When a Re_Ga center in GaP (gallium phosphide) is calculated with HSE06, the dNN(Re–P) at q = +1 is 2.29 Å, the displacement of Re from the lattice site in charge state +1 is 0.05 Å, the dNN(Re–P) at q = 0 is 2.29 Å, the displacement of Re from the lattice site in charge state 0 is 0.02 Å, the dNN(Re–P) at q = -1 is 2.27 Å and the displacement of Re from the lattice site in charge state -1 is 0.11 Å.
When a Re_Al center in ordered In0.25Al0.75P [P-43m] (an ordered alloy) is calculated with DD-RSH-CAM, the dNN(Re–P) at q = -1 is 2.32 Å and the displacement of Re from the lattice site in charge state -1 is 0.04 Å.